First-principles data

Task: estimate the r²SCAN result for Ti3ZnC2 (P63/mmc).
Answer: crystal density 5.14 g/cm^3, decomposition energy (negative if stable) 31 meV atom⁻¹, cohesive energy per atom 5.90 eV/atom and density of states at the Fermi level 0.33 per eV per atom

Task: estimate the r²SCAN result for Al2Fe2Mn (I4mm, No. 107).
Answer: formation energy from the elements -0.17 eV/atom

Q: What does r²SCAN give for CoMnLiGe (F-43m, No. 216)?
A: The formation energy from the elements is -0.19 eV/atom.

Q: What does r²SCAN+U give for TiGaIn3Fe6MnO18 (P312, No. 149)?
A: The theoretical bandgap energy is 1.43 eV.

Q: What does PBE0 give for Rb3LaF6 (P21/c)?
A: The total magnetic moment per atom is 0.00 μ_B/atom.

Q: What does r²SCAN+rVV10 give for NbRuO5 (Cc, No. 9)?
A: The theoretical bandgap energy is 0.54 eV.

Task: estimate the diffusion Monte Carlo on cohesion (with LDA's fixed nodes, against r²SCAN) result for Li4SeO5 (I4/m, No. 87).
Answer: DMC correction to the cohesive energy -0.01 eV/atom

Task: estimate the GGA-PBEsol result for TaMn2C2 (R-3m).
Answer: crystal density 10.13 g/cm^3, decomposition energy (negative if stable) 139 meV atom⁻¹ and density of states at the Fermi level 0.60 per eV per atom

Q: What does r²SCAN give for LaCu3O6 (Cccm)?
A: The V/N is 13.9 Å^3/atom.

Task: estimate the r²SCAN+rVV10 result for a (110) slab of SnCdLi2Te4 (Pmn21, No. 31).
Answer: specific surface energy 0.29 J m-2

Task: estimate the HSE06 result for Cu3KO4 (C2/m, No. 12).
Answer: theoretical bandgap energy 1.93 eV

Q: What does r²SCAN give for Nb5CrO6 (I4/mmm, No. 139)?
A: The largest atomic magnetic moment is 2.04 μB, the μ0M is 0.00 T, the magnitude of the spin polarization at the Fermi level is 0.00 % and the E(lowest non-FM order) − E(FM) is -12.6 meV per magnetic atom.

Q: What does r²SCAN give for MgNb2N4 (Fd-3m)?
A: The bulk modulus B0 is 204 GPa.

Q: What does r²SCAN give for Mn8LiN12 (P-6m2, No. 187)?
A: The crystal density is 4.14 g/cm^3, the decomposition energy (negative if stable) is 436 meV atom⁻¹, the cohesive energy per atom is 4.10 eV/atom and the density of states at the Fermi level is 0.32 per eV per atom.

Q: What does r²SCAN give for a (114) slab of Mg3Sb2 (I41/acd, No. 142)?
A: The specific surface energy is 0.54 J m-2.

Q: What does r²SCAN give for Fe6Ca2SrAs6 (C2/m, No. 12)?
A: The formation energy from the elements is -0.60 eV/atom.